DFT results

The Si(La)–v(O) complex in hexagonal La2O3 (P-3m1) (charge 0, spin 1/2, on the O site with 4 La at a mean 2.39 Å, about Cs symmetry, nucleus: La with 6 O at 2.38 to 2.76 Å, with the most spin, mean of 2 alike) was studied in DD-PBE0 on HSE06 geometries (remark: hardly checked against measurements for such a metal; this charge is never the stable one; the orbital term is left out, and may be large; the isotropic part lacks core polarization), where its A_iso(¹³⁹La) equals 118 MHz and its anisotropic ¹³⁹La hyperfine coupling constant b (A∥ = a + 2b) equals 17.4 MHz.